## 3C-SiC, substitutional Mg impurity at the C site (MgC), neutral, Mg relaxed off the site, like an interstitial beside a vacancy
HSE06 results
remark: from a small supercell, whose images affect the defect strongly
d(Mg–C) for the 3 closest C neighboring Mg or its starting site: 2.10 Å
Mg–C bond-stretching force constant k (3 closest C among the neighbours of Mg and of its original site): 5.6 eV/Å²
d(Mg–Si) for the 3 closest Si neighboring Mg or its starting site: 2.26 Å
Mg–Si bond-stretching force constant k (3 closest Si among the neighbours of Mg and of its original site): 12.1 eV/Å²
Mg–Si distance (4th nearest Si among the neighbors of Mg and of its original site): 2.77 Å
longitudinal spring constant between magnesium and its 4th nearest silicon atom among the neighbors of its relaxed and initial positions: 2.0 eV/Å²